CsYCdTe3 in Cmcm
functional: r2SCAN+rVV10
cesium phonon band centre: 53 cm⁻¹
yttrium phonon band centre: 121 cm⁻¹
cadmium phonon band centre: 100 cm⁻¹
tellurium phonon band centre: 96 cm⁻¹

Ba<sub>4</sub>Nb<sub>2</sub>TeO<sub>12</sub> in R3m, rhombohedral
functional: r2SCAN
barium phonon band centre: 106 cm⁻¹
niobium phonon band centre: 255 cm⁻¹
tellurium phonon band centre: 251 cm⁻¹
oxygen phonon band centre: 401 cm⁻¹

AgRhF<sub>6</sub> in P2<sub>1</sub>/c, monoclinic
functional: r2SCAN
silver phonon band centre: 126 cm⁻¹
rhodium phonon band centre: 273 cm⁻¹
fluorine phonon band centre: 304 cm⁻¹

MgInCr<sub>4</sub>Se<sub>8</sub> in F-43m, cubic
functional: r2SCAN
magnesium phonon band centre: 241 cm⁻¹
indium phonon band centre: 119 cm⁻¹
chromium phonon band centre: 209 cm⁻¹
selenium phonon band centre: 148 cm⁻¹

MnCrGeO6 in P42nm
functional: r2SCAN+U
manganese phonon band centre: 338 cm⁻¹
chromium phonon band centre: 338 cm⁻¹
germanium phonon band centre: 263 cm⁻¹
oxygen phonon band centre: 499 cm⁻¹

BaSrSi in Pnma, orthorhombic
functional: r2SCAN
phonon band centre: 114 cm⁻¹
Debye temperature θ<sub>D</sub> from the average phonon frequency: 219 K
largest gap in the vibrational density of states (VDOS): 30 cm⁻¹
zero-point vibrational energy: 21.2 meV per atom
specific isochoric heat capacity c<sub>v</sub> at T = 298 K: 0.287 J g⁻¹ K⁻¹

NaInSe<sub>2</sub> in R-3m, rhombohedral
functional: r2SCAN
sodium phonon band centre: 139 cm⁻¹
indium phonon band centre: 108 cm⁻¹
selenium phonon band centre: 129 cm⁻¹

LiRhS<sub>2</sub> in P-3m1, trigonal
functional: r2SCAN
lithium phonon band centre: 244 cm⁻¹
rhodium phonon band centre: 193 cm⁻¹
sulfur phonon band centre: 276 cm⁻¹

Ag2CdSnS4 in Pm
functional: r2SCAN+rVV10
silver phonon band centre: 67 cm⁻¹
cadmium phonon band centre: 96 cm⁻¹
tin phonon band centre: 133 cm⁻¹
sulfur phonon band centre: 240 cm⁻¹

Ba3CoNb2O9 in P-3m1
functional: r2SCAN+U
barium phonon band centre: 107 cm⁻¹
cobalt phonon band centre: 195 cm⁻¹
niobium phonon band centre: 254 cm⁻¹
oxygen phonon band centre: 386 cm⁻¹

PdCrO<sub>4</sub> in Cmmm, orthorhombic
functional: r2SCAN
phonon band centre: 416 cm⁻¹
Debye temperature θ<sub>D</sub> from the average phonon frequency: 798 K
largest gap in the vibrational density of states (VDOS): 0 cm⁻¹
zero-point vibrational energy: 77.3 meV per atom
specific isochoric heat capacity c<sub>v</sub> at T = 298 K: 0.479 J g⁻¹ K⁻¹

CaHf(AsO<sub>4</sub>)<sub>2</sub> in I-4m2, tetragonal
functional: r2SCAN
calcium phonon band centre: 273 cm⁻¹
hafnium phonon band centre: 146 cm⁻¹
arsenic phonon band centre: 341 cm⁻¹
oxygen phonon band centre: 469 cm⁻¹

Ag2RuF8 in C2/m
functional: r2SCAN
silver phonon band centre: 108 cm⁻¹
ruthenium phonon band centre: 281 cm⁻¹
fluorine phonon band centre: 279 cm⁻¹

TiFeRhGa in F-43m, cubic
functional: r2SCAN
titanium phonon band centre: 251 cm⁻¹
iron phonon band centre: 219 cm⁻¹
rhodium phonon band centre: 182 cm⁻¹
gallium phonon band centre: 192 cm⁻¹

NiAs-type lanthanum monoiodide
functional: r2SCAN+rVV10
phonon band centre: 97 cm⁻¹
Debye temperature θ<sub>D</sub> from the average phonon frequency: 185 K
largest gap in the vibrational density of states (VDOS): 0 cm⁻¹
zero-point vibrational energy: 17.9 meV per atom
specific isochoric heat capacity c<sub>v</sub> at T = 298 K: 0.184 J g⁻¹ K⁻¹

Ta<sub>2</sub>Co<sub>2</sub>GaSb in I-42d, tetragonal
functional: r2SCAN
tantalum phonon band centre: 144 cm⁻¹
cobalt phonon band centre: 253 cm⁻¹
gallium phonon band centre: 188 cm⁻¹
antimony phonon band centre: 180 cm⁻¹